PBE+D3(BJ) predicts that AgS (space group C2/c) has a density of electronic states g(E) within roughly 0.4 eV on either side of the Fermi level of 0.380 states/eV per atom. r2SCAN predicts that Ba3CoTa2O9 (space group P-3m1) has a density of electronic states g(E) within roughly 0.4 eV on either side of the Fermi level of 0.244 states/eV per atom, a DOS spin polarization near E_F of -100 % and a maximum atom-resolved spin moment of 2.688 μ_B. PBE gives Ti6TaVC4 (space group Cm) (under 3 GPa) a density of electronic states g(E) within roughly 0.4 eV on either side of the Fermi level of 0.644 states/eV per atom. PBE gives TiTaNbCo9 (space group P4mm) a density of electronic states g(E) within roughly 0.4 eV on either side of the Fermi level of 1.101 states/eV per atom. PBEsol predicts that Au3Cu3Sn5Bi (space group P3m1) (+1.6% equibiaxial strain in (0001)) has a density of electronic states g(E) within roughly 0.4 eV on either side of the Fermi level of 0.369 states/eV per atom, an E_strained − E_unstrained of 4.905 meV per atom and a mean in-plane normal stress in the tension-positive convention of 2.449 GPa. PBEsol predicts that Ta5NbN6 (space group Cm) (+1% uniaxial strain along [100]) (remark: doubtful) has a density of electronic states g(E) within roughly 0.4 eV on either side of the Fermi level of 0.114 states/eV per atom. PBEsol gives Mn2HgTe3 (space group I-4m2) (spins ferromagnetic) (remark: doubtful) a density of electronic states g(E) within roughly 0.4 eV on either side of the Fermi level of 0.335 states/eV per atom and a DOS spin polarization near E_F of -26.67 %. PBE+rVV10L gives ZnMnSSe (space group R3m) a density of electronic states g(E) within roughly 0.4 eV on either side of the Fermi level of 0.223 states/eV per atom and a maximum atom-resolved spin moment of 4.128 μ_B. PBEsol predicts that ordered W0.5Mo2.5CrN4 (space group Cm) has a density of electronic states g(E) within roughly 0.4 eV on either side of the Fermi level of 0.459 states/eV per atom. PBE predicts that RuCoNi2Si8 (space group P2/m) (-1.2% equibiaxial strain in (001)) has a density of electronic states g(E) within roughly 0.4 eV on either side of the Fermi level of 0.284 states/eV per atom, an E_strained − E_unstrained of 2.785 meV per atom and a mean in-plane normal stress in the tension-positive convention of -2.775 GPa. rev-vdW-DF2 gives Si8C7Ge (space group P3m1) a density of electronic states g(E) within roughly 0.4 eV on either side of the Fermi level of 0.109 states/eV per atom. LAK predicts that Sn3As4 (space group P63/m) has a density of electronic states g(E) within roughly 0.4 eV on either side of the Fermi level of 0.250 states/eV per atom. revTPSS predicts that Co2Pt3Si10 (space group I4/mmm) has a density of electronic states g(E) within roughly 0.4 eV on either side of the Fermi level of 0.187 states/eV per atom. PBEsol predicts that NiCu8Sb3 (space group I-4m2) (+0.5% strain applied along the [001] axis) has a density of electronic states g(E) within roughly 0.4 eV on either side of the Fermi level of 0.374 states/eV per atom, an E_strained − E_unstrained of 0.044 meV per atom and a σ (uniaxial, tension positive) of 0.557 GPa. MS2 gives CoNi3Si8 (space group Cmmm) (+1% equibiaxial strain in (001)) a density of electronic states g(E) within roughly 0.4 eV on either side of the Fermi level of 0.184 states/eV per atom, an E_strained − E_unstrained of 2.379 meV per atom and a mean in-plane normal stress in the tension-positive convention of 2.908 GPa. PBEsol predicts that PtPdAu2 (space group P2/m) (remark: doubtful: the average over energy may be far from the value at the Fermi level itself, and can even change the other way) has a density of electronic states g(E) within roughly 0.4 eV on either side of the Fermi level of 0.647 states/eV per atom.